Computed values

Nb2YLaO8 in C2, #5, -1.5% uniaxial strain along [010]
functional: PBE
longest distance from La to its first shell of neighbours: 2.508 Å
mean transverse strain: 0.267 %

Al3AsSb2 in P3m1, #156, -3% biaxial strain in the (10-10) plane
functional: PBEsol
energy relative to the unstrained cell: 18.24 meV/atom
mean in-plane stress, positive in tension: -3.630 GPa

wurtzite aluminum nitride in P63mc, #186
functional: B3LYP
calculated band gap: 6.0 eV
expt.: band gap = 5.9 eV (wurtzite, 300 K)

AlIn7P2As6 in Pm, #6, at 6 GPa
functional: PBE+D3
volume: 25 Å³/atom

Ag4Na4Se2TeS in I4mm, #107, +1.6% uniaxial strain along [100]
functional: MACE-MPA-0 (machine-learned potential)
volume: 23 Å³/atom

Al3AgCo2 in Cm, #8
functional: PBE
lattice constant a: 9.208 Å
lattice constant b: 2.829 Å
lattice constant c: 6.562 Å
density: 6.232 g/cm³
mean distance to the nearest neighbour: 2.463 Å
β of the conventional cell: 107.0 °

aluminum antimonate in P3121, #152
functional: SevenNet-0 (machine-learned potential)
volume: 16 Å³/atom

Mn2CoFe in P4/mmm
functional: MEAM (force field)
shear modulus (Hill average): 53.58 GPa
Young's modulus (Hill average): 145.2 GPa
elastic constant C11: 188.2 GPa
elastic constant C12: 160.7 GPa
elastic constant C13: 144.6 GPa
elastic constant C33: 222.7 GPa

HfTi3CN3 in R3m, #160
functional: r²SCAN
volume: 10 Å³/atom

Ti2LaRbO6 in P4/mmm, #123
functional: PBE
volume: 12 Å³/atom

2H-SiGe, +2.4% uniaxial strain along [11-20], other dimensions held
functional: GFN1-xTB (tight binding)
lowest optical phonon at the zone centre (negative if imaginary): 64.24 cm⁻¹

Sn4S4Te3Se, 2D sheet
functional: HSE06
remark: doubtful
work function: 4.8 eV

SnTiBa2O6 in P4mm, #99, +2% biaxial strain in the (001) plane, other dimensions held
functional: PBE
remark: doubtful
energy relative to the unstrained cell: 10.81 meV/atom

wurtzite BP in P63mc
functional: MS2
calculated band gap: 1.4 eV
expt.: BP (zinc blende, F-43m): band gap = 2.0 eV

nickel digermanide in Cmce, #64
functional: vdW-DF-cx
volume: 15 Å³/atom

PdPtSi in P-62m, #189
functional: SevenNet-l3i5 (machine-learned potential)
bulk modulus: 187 GPa